titanium nitride (TiN) [#225], Cl bound to the Ti vacancy, Cl with 6 N and 4 Ti neighbors; DFT (r2SCAN) (remark: rough, from a coarse k-mesh); relaxation volume ΔV_rel 10.2 Å3
hexagonal lanthanum oxide, N replacing O (N(O)), most stable configuration of each charge state; hybrid DFT (HSE06) (remark: not checked against measurements); defect relaxation volume for q = 0 3.3 Å3
monoclinic hafnium oxide [#14], B at an interstitial site (B(i)), most stable configuration of each charge state; DFT (r2SCAN) (remark: not checked against measurements); defect relaxation volume in charge state +1 at E_F = E_VBM 4.8 Å3; relaxation volume in charge state +1 with the Fermi level at the conduction band minimum 5.7 Å3; slope of defect formation energy vs. (001) biaxial tensile strain, charge state +1, Fermi level at VBM -134 meV/%; first derivative of the defect formation energy with respect to tensile strain, [100] uniaxial stress, q = +1, Fermi level pinned at the top of the valence band -53 meV/%
alpha-quartz SiO2 [P3221], C on Si's site next to F on O's site, in its lowest form at each charge; DD-r²SCAN (remark: depends on the cell's size; not checked against measurements); defect relaxation volume in charge state -1 at E_F = E_VBM -33.7 Å3; relaxation volume in charge state -1 with the Fermi level at the conduction band minimum -54.4 Å3; slope of defect formation energy vs. (001) biaxial tensile strain, charge state -1, Fermi level at VBM 133 meV/%; rate of change of the formation energy with uniaxial-stress tensile strain along [100], q = -1, Fermi energy at the valence band edge, lowest value over orientations -13 meV/%; formation energy change per unit tensile strain under [100] uniaxial stress, highest value over orientations, q = -1, E_F at the valence band maximum 121 meV/%